## CuInAsCl (I212121), +2% biaxial strain in the (100) plane, other dimensions held
PBEsol results
remark: doubtful
DOS within ~0.2 eV of EF: 0.024 states/eV per atom

## TaCrP8 (C2)
PBEsol results
E_f: -0.36 eV per atom

## Lu4Ti3O12 (R-3), at 8 GPa
HSEsol results
computed band gap: 4.20 eV

## ordered In0.5Al0.5N (P-4m2)
PBEsol results
mean atomic volume: 12.8 Å³ per atom